Calculated properties

| Crystal | Symmetry | Method | Bulk over shear modulus |
|---|---|---|---|
| IrMn2Hf3 | P4/mmm, tetragonal | r²SCAN | 3.12 |
| CrMnRhGe | F-43m | r²SCAN | 3.34 |
| Ru3CaB2 | P6/mmm, hexagonal | r²SCAN | 2.68 |
| Ni2P5O16 | P2/c, monoclinic | r²SCAN+U | 1.36 |
| SnPdTi2 | I4/mmm, tetragonal | r²SCAN | 3.36 |